First-principles data

r²SCAN gives NiRh7S12 (space group P1) (remark: the magnetic order is undecided) a largest atomic moment of 0.82 μB, a magnetisation of 0.04 T, a size of the spin polarisation at Fermi level of 93 % and a lead of parallel spins over the best other order of 3 meV per magnetic atom.
HSE gives the barium silver arsenide BaAgAs (space group P6<sub>3</sub>/mmc, hexagonal) a calculated least direct gap of 0.69 eV.
r²SCAN+U gives the molybdenum oxide Mo<sub>3</sub>O<sub>5</sub> (space group P2<sub>1</sub>/c, monoclinic) a density of 6.49 g/cm³ and an energy above competing phases of 49 meV/atom.
r²SCAN+rVV10 predicts that the palladium hafnium tantalum selenide Pd<sub>2</sub>HfTaSe<sub>6</sub> (space group C2/m, monoclinic) has a formation energy of -0.88 eV/atom.
r²SCAN gives intermetallic ScTi<sub>3</sub>Pd<sub>12</sub> (space group Im-3m, cubic) a bulk modulus of 189 GPa.
r²SCAN+rVV10 predicts that Co<sub>2</sub>B<sub>2</sub>O<sub>3</sub>Se<sub>3</sub> (space group P1, triclinic) has a largest atomic moment of 1.85 μB, a magnetisation of 0.00 T, a size of the spin polarisation at Fermi level of 19 % and a lead of parallel spins over the best other order of -44 meV per magnetic atom.
r²SCAN+rVV10 predicts that B<sub>2</sub>AsP (space group I-42d, tetragonal) has a density of 4.21 g/cm³, an energy above competing phases of 9 meV/atom and a cohesive energy of 5.11 eV/atom.
AFQMC on cohesion (with the RPA's size correction) gives Be<sub>4</sub>AlO<sub>4</sub>N (space group R-3m, rhombohedral) a cohesive energy by AFQMC of 6.02 eV per atom and a share of the cohesive energy that comes from correlation of 26 %.